Calculated properties

Crystal & System & Theory & Remark & Result \\
\hline
aqueous-phase rupture of the Ge–Si linkage in GeH(OH)$_{2}$-SiH$_{3}$, a cluster mimicking SiGe, by HF$_{2}$⁻ in the presence of NH$_{4}$⁺ & 3 further explicit waters, etchant at 1 mol/L, its parts already together, associative path & ωB97M-V/SMD//B3LYP-D4 & this method missed its lab check & ΔG$_{RC}$ relative to isolated reactants (T = 25 °C) 16.0 kJ mol⁻¹; Gibbs energy change from the separated reactants to the first intermediate (adduct) at 25 °C 34.4 kJ mol⁻¹; ΔG$_{TS2}$ relative to the free reactants (Ge-Si breaking, T = 25 °C) 150.6 kJ mol⁻¹; ΔG of the second intermediate vs. separated reactants (bond broken, new group bound to the center, 25 °C) 139.3 kJ mol⁻¹; Gibbs free energy change at 25 °C from the separated reactants to the third transition state (2 H transfers) 144.0 kJ mol⁻¹; ΔG$_{PC}$ relative to isolated reactants (T = 25 °C) -30.9 kJ mol⁻¹ \\
the aqueous cleavage of the Ge-Si bond of Ge(OH)F2-SiH3 (a cluster model of SiGe) by HF & 3 further explicit waters, etchant at 1 mol/L, associative path & PBE0-D3(BJ)/SMD//B3LYP-D4 & this method missed its lab check & ΔG$_{RC}$ relative to isolated reactants (T = 25 °C) 21.4 kJ mol⁻¹; free energy ΔG of the reaction intermediate referenced to infinitely separated reactants (adduct, 25 °C) 19.8 kJ mol⁻¹; Gibbs free energy of TS2 (Ge–Si bond cleavage with H transfer) relative to the separated reactants at 25 °C 188.4 kJ mol⁻¹; ΔG$_{PC}$ relative to isolated reactants (T = 25 °C) 16.9 kJ mol⁻¹ \\
the aqueous cleavage of the Si-O bond of Si(CH3)3-OSiH3 (a cluster model of a low-k organosilicate) by HF with acetic acid & 3 further explicit waters, etchant at 1 mol/L, its parts already together, direct path with no adduct & ωB97M-V/SMD//B3LYP-D4 & this method missed its lab check & ΔG$_{RC}$ relative to isolated reactants (T = 25 °C) 23.3 kJ mol⁻¹ \\
aqueous SnF$_{3}$-OSn(OH)$_{3}$ + HF$_{2}$⁻ reaction (Sn–O cleavage, SnO$_{2}$ cluster model) & 3 further explicit waters, etchant at 1 mol/L, a path on which the metal first binds the new group & ωB97M-V/C-PCM//B3LYP-D4 & this method missed its lab check; includes the metal's uptake of water; the metal may hold too few waters; forms with a further bridge, which can be much lower, were left out & ΔG$_{RC}$ relative to isolated reactants (T = 25 °C) -189.7 kJ mol⁻¹; ΔG‡(TS1) vs. separated reactants (Sn–F formation + H transfer, 25 °C) -142.0 kJ mol⁻¹; relative free energy ΔG of IM1 at 25 °C (bond still intact, new ligand other than water at the metal centre, separated reactants taken as zero) -228.1 kJ mol⁻¹; Gibbs energy of the second transition state relative to the separated reactants (Sn-F forms, Sn-O breaks and H transfer, 25 °C) -156.1 kJ/mol; ΔG(IM2) relative to isolated reactants (bond unbroken, new metal-bound group other than H₂O, T = 25 °C) -247.4 kJ mol⁻¹; G(TS3, Sn-O breaking) − ΣG(isolated reactants) at 25 °C -167.2 kJ mol⁻¹ \\
the aqueous cleavage of the Ga-O bond of Ga(OH)2(H2O)-OGa(OH)2(H2O) (a cluster model of Ga2O3) by acid hydrolysis with H3O⁺ & 3 further explicit waters, etchant at 1 mol/L, hydrolysis & r²SCAN-D4/SMD//B3LYP-D4 & this method missed its lab check; includes the metal's uptake of water; the metal may hold too few waters; forms with a further bridge, which can be much lower, were left out & ΔG$_{RC}$ relative to isolated reactants (T = 25 °C) -28.7 kJ mol⁻¹; activation free energy ΔG‡ for breaking the Ga-O bond at 25 °C (referenced to infinitely separated reactants) 5.5 kJ mol⁻¹; ΔG$_{PC}$ relative to isolated reactants (T = 25 °C) -14.0 kJ mol⁻¹ \\
the aqueous cleavage of the Si-Si bond of SiH(SiH3)2-SiH3 (a cluster model of silicon) by OH⁻ & 2 further explicit waters, etchant at 1 mol/L, associative path & PBE0-D3(BJ)/SMD//B3LYP-D4 & this method missed its lab check & ΔG$_{RC}$ relative to isolated reactants (T = 25 °C) 31.7 kJ mol⁻¹; free energy of the Si–O bond-forming transition state TS1 relative to the isolated reactants at 25 °C 44.7 kJ mol⁻¹; Gibbs energy change from the separated reactants to the first intermediate (adduct) at 25 °C 25.6 kJ mol⁻¹; ΔG(separated reactants → TS2) for Si–Si bond cleavage at 25 °C 52.5 kJ mol⁻¹; ΔG of the second intermediate vs. separated reactants (bond broken, new group bound to the center, 25 °C) 42.8 kJ mol⁻¹; ΔG‡ for H transfer via TS3 measured from the separated reactants at 25 °C 41.2 kJ mol⁻¹ \\
reaction in which HF$_{2}$⁻, accompanied by NH$_{4}$⁺, splits the Si–N bond of the silicon nitride model fragment Si(NH$_{2}$)(OH)$_{2}$-N(SiH$_{3}$)$_{2}$ in an aqueous medium & 3 further explicit waters, etchant at 1 mol/L, its parts already together, associative path & LC-ωPBE-D3(BJ)/SMD//B3LYP-D4 & this method missed its lab check & ΔG$_{RC}$ relative to isolated reactants (T = 25 °C) 2.3 kJ mol⁻¹; free energy of the Si–F bond-forming transition state TS1 relative to the isolated reactants at 25 °C 22.9 kJ mol⁻¹; Gibbs energy change from the separated reactants to the first intermediate (adduct) at 25 °C -19.3 kJ mol⁻¹; G$_{rel}$(TS2) at 25 °C (Si–F bond making, isolated reactants = 0) 20.1 kJ mol⁻¹; second-intermediate free energy referenced to the free reactants (adduct, 25 °C) -17.6 kJ mol⁻¹; ΔG‡ for H transfer via TS3 measured from the separated reactants at 25 °C 1.9 kJ mol⁻¹ \\
the aqueous cleavage of the Cd-Se bond of Cd(OH)(H2O)2-SeH (a cluster model of CdSe) by HCl & 3 further explicit waters, etchant at 1 mol/L, its parts already together, a path on which the metal first binds the new group & r²SCAN-D4/SMD//B3LYP-D4 & this method missed its lab check; includes the metal's uptake of water; the metal may hold too few waters & ΔG$_{RC}$ relative to isolated reactants (T = 25 °C) -71.4 kJ mol⁻¹; G$_{rel}$ of the first TS (Cd-Cl forming, Cd-O breaking) at 25 °C, referenced to the free reactants -59.9 kJ mol⁻¹; Gibbs energy with respect to the infinitely separated reactants of the intermediate with the bond intact and a new group other than water coordinated to the metal at 25 °C -84.7 kJ mol⁻¹; ΔG$_{TS2}$ relative to the free reactants (Cd-Se breaking, T = 25 °C) -34.4 kJ mol⁻¹; ΔG$_{PC}$ relative to isolated reactants (T = 25 °C) -42.6 kJ mol⁻¹ \\
cleavage of the Sc–N bond by H$_{3}$PO$_{4}$ in water for the Sc(OH)F(H$_{2}$O)-NHSc(OH)$_{2}$(H$_{2}$O) cluster model of ScN & 3 further explicit waters, etchant at 1 mol/L, a path on which the metal first binds the new group & r²SCAN-D4/SMD//B3LYP-D4 & this method missed its lab check; includes the metal's uptake of water; the metal may hold too few waters; forms with a further bridge, which can be much lower, were left out & ΔG$_{RC}$ relative to isolated reactants (T = 25 °C) -122.6 kJ mol⁻¹; free energy of the Sc–O bond-forming transition state TS1 relative to the isolated reactants at 25 °C -107.5 kJ mol⁻¹; Gibbs energy with respect to the infinitely separated reactants of the intermediate with the bond intact and a new group other than water coordinated to the metal at 25 °C -152.9 kJ mol⁻¹; Gibbs free energy of TS2 (Sc–N bond cleavage with H transfer) relative to the separated reactants at 25 °C -111.0 kJ mol⁻¹; ΔG$_{PC}$ relative to isolated reactants (T = 25 °C) -221.2 kJ mol⁻¹ \\
the aqueous cleavage of the Zr-O bond of Zr(OH)3-OZr(OH)3 (a cluster model of ZrO2) by HF & 1 further explicit water, etchant at 1 mol/L, a path on which the metal first binds the new group & LC-ωPBE-D3(BJ)/SMD//B3LYP-D4 & this method missed its lab check; includes the metal's uptake of water; the metal may hold too few waters; forms with a further bridge, which can be much lower, were left out & ΔG$_{RC}$ relative to isolated reactants (T = 25 °C) -15.8 kJ mol⁻¹; ΔG‡(TS1) vs. separated reactants (Zr–F formation + H transfer, 25 °C) -8.4 kJ mol⁻¹; relative free energy ΔG of IM1 at 25 °C (bond still intact, new ligand other than water at the metal centre, separated reactants taken as zero) -74.0 kJ mol⁻¹; relative Gibbs energy of TS2 (hydrogen transfer, 25 °C, separated reactants as zero) -25.6 kJ mol⁻¹; ΔG(IM2) relative to isolated reactants (bond unbroken, new metal-bound group other than H₂O, T = 25 °C) -69.5 kJ mol⁻¹; ΔG$_{PC}$ relative to isolated reactants (T = 25 °C) -32.0 kJ mol⁻¹ \\
cleavage of the Si–O bond by HF in water for the Si(OH)$_{3}$-OSi(OH)$_{3}$ cluster model of SiO$_{2}$ & 3 further explicit waters, etchant at 1 mol/L, associative path & ωB97M-V/SMD//B3LYP-D4 & this method missed its lab check & ΔG$_{RC}$ relative to isolated reactants (T = 25 °C) 11.0 kJ mol⁻¹ \\
the aqueous cleavage of the Al-O bond of Al(OH)2(H2O)-OSi(OH)3 (a cluster model of a silicate of Al) by H3PO4 & 3 further explicit waters, etchant at 1 mol/L, a path on which the metal first binds the new group & r²SCAN-D4/SMD//B3LYP-D4 & this method missed its lab check; includes the metal's uptake of water; the metal may hold too few waters; forms with a further bridge, which can be much lower, were left out & ΔG$_{RC}$ relative to isolated reactants (T = 25 °C) -32.0 kJ mol⁻¹; relative free energy ΔG of IM1 at 25 °C (bond still intact, new ligand other than water at the metal centre, separated reactants taken as zero) -25.2 kJ mol⁻¹; ΔG(IM2) relative to isolated reactants (bond unbroken, new metal-bound group other than H₂O, T = 25 °C) -60.4 kJ mol⁻¹; Gibbs free energy change at 25 °C from the separated reactants to the third transition state (2 H transfers) -36.1 kJ mol⁻¹ \\
cleavage of the Ge–Ge bond in the Ge cluster model GeH(GeH$_{3}$)(OH)-GeH$_{3}$ by aqueous NH$_{2}$O⁻ & 3 further explicit waters, etchant at 1 mol/L, associative path & ωB97M-V/C-PCM//B3LYP-D4 & this method missed its lab check & ΔG$_{RC}$ relative to isolated reactants (T = 25 °C) -4.0 kJ mol⁻¹; Gibbs energy change from the separated reactants to the first intermediate (adduct) at 25 °C 4.4 kJ mol⁻¹; ΔG of the second intermediate vs. separated reactants (bond broken, new group bound to the center, 25 °C) 38.2 kJ mol⁻¹; ΔG‡ for H transfer via TS3 measured from the separated reactants at 25 °C 60.8 kJ mol⁻¹; ΔG$_{PC}$ relative to isolated reactants (T = 25 °C) 6.3 kJ mol⁻¹ \\
Ga-O bond-breaking reaction in aqueous etching of Ga silicate by the F⁻ ion (cluster model Ga(OH)$_{2}$(H$_{2}$O)-OSi(OH)$_{3}$) & 3 further explicit waters, etchant at 1 mol/L, a path on which the metal first binds the new group & ωB97M-V/C-PCM//B3LYP-D4 & this method missed its lab check; includes the metal's uptake of water; the metal may hold too few waters; forms with a further bridge, which can be much lower, were left out & ΔG$_{RC}$ relative to isolated reactants (T = 25 °C) -27.9 kJ mol⁻¹; Gibbs energy with respect to the infinitely separated reactants of the intermediate with the bond intact and a new group other than water coordinated to the metal at 25 °C -50.0 kJ mol⁻¹; ΔG(TS2, Ga–O cleavage + 2 H transfers) vs. separated reactants at 25 °C 3.7 kJ mol⁻¹ \\
the aqueous oxidation of the Si-H bond of SiH2(SiH3)-H (a cluster model of silicon) by peracetic acid & 3 further explicit waters, etchant at 1 mol/L, one-step oxidation & LC-ωPBE-D3(BJ)/SMD//B3LYP-D4 & this method missed its lab check & ΔG$_{RC}$ relative to isolated reactants (T = 25 °C) 23.4 kJ mol⁻¹; relative Gibbs energy of the TS referenced to separated reactants (Si-O forms, H-O forms, Si-H breaks, O-O breaks, H transfers, 25 °C) 159.8 kJ mol⁻¹; ΔG$_{PC}$ relative to isolated reactants (T = 25 °C) -393.6 kJ mol⁻¹ \\
Ga-N bond breaking by HF(aq) plus H$_{3}$O⁺(aq) in GaN modeled as a Ga(NH$_{2}$)$_{2}$(NH$_{3}$)-NHGa(NH$_{2}$)$_{2}$(NH$_{3}$) cluster & 3 further explicit waters, etchant at 1 mol/L, its parts already together, a path on which the metal first binds the new group & ωB97M-V/C-PCM//B3LYP-D4 & this method missed its lab check; includes the metal's uptake of water; the metal may hold too few waters; forms with a further bridge, which can be much lower, were left out & ΔG$_{RC}$ relative to isolated reactants (T = 25 °C) -310.8 kJ mol⁻¹; free energy of the Ga–F bond-forming transition state TS1 relative to the isolated reactants at 25 °C -277.2 kJ mol⁻¹; Gibbs energy with respect to the infinitely separated reactants of the intermediate with the bond intact and a new group other than water coordinated to the metal at 25 °C -329.7 kJ mol⁻¹; ΔG$_{TS2}$ relative to the free reactants (Ga-N breaking, T = 25 °C) -259.9 kJ mol⁻¹; ΔG$_{PC}$ relative to isolated reactants (T = 25 °C) -329.5 kJ mol⁻¹ \\